First-principles data

formula, space group, method, remark, result
Cu2PN2Br, P-6m2, LDA, -, average volume per atom 11.3 Å3/atom
AgNa7O4, R-3m, PBE+D3(BJ), doubtful, orientationally averaged effective hole mass (harmonic average) 3.983 m0